Calculated properties

[HSE06-D3(BJ)//r2SCAN+rVV10 with a ωB97M-V cluster correction] α-quartz SiO2(0001) with 9.7 geminal silanols per nm², etch step (*O)Si(OH)3 + H2O(g) → *OH + Si(OH)4(g) (H2O breaking the last Si-O back bond; once the site has reacted with 1 H2O), 1.44 nm² cell (remark: r2SCAN+rVV10 missed its lab check on barriers; a better way to the gas may need less; a higher saddle may lie on the way): overall Ea (max. rise from any state to a later one, incl. desorption) = 1.75 eV
[RPBE//r2SCAN+rVV10] RuAl(110) with 1.0 F per nm² on the terrace, etch step *AlF + *F → AlF2(g) (the Al is an adatom, and takes F from the terrace), 1.00 nm² surface cell (remark: not checked against measurements; its electronic state is in doubt; r2SCAN+rVV10's magnetism here may be an artefact; the open-shell product is less sure): overall activation barrier including product desorption (maximum energy increase from any state to a subsequent one) = 2.59 eV